Calculated properties

a-InGaZnO4 at a low density of 5.24 g/cm³, O atom (bonded to 1 In and 2 Ga; 2.76 Å from the defect) at an O vacancy holding one H (charge +1; as H on metal; the missing O was bonded to 2 Ga and 1 Zn; nearest metals Ga at 1.9 Å, Zn at 2.7 Å, Ga at 3.1 Å, Zn at 3.2 Å and Ga at 3.3 Å) / r2SCAN (remark: such values missed their lab check; a learned potential made the glass) / NQCC C_Q for ¹⁷O 4.43 MHz / EFG asymmetry parameter η 0.44
ZrCl4 adsorbed on α-cristobalite SiO2(101) with 4.9 × 10¹⁴ single silanols per cm², undissociated, 0.61 molecules/nm² / HSE06-D3//r2SCAN+rVV10 (remark: the same calculation in r2SCAN+rVV10 missed its lab check) / E_slab+ads − E_slab − E_ads,free -1.10 eV